| Crystal | Symmetry | Functional | Remark | Maximum zone-center phonon frequency (no LO-TO splitting) [1/cm] |
|---|---|---|---|---|
| orthorhombic Li$_2$B$_3$O$_4$F$_3$ | #19 | r²SCAN | without LO-TO splitting | 1492 |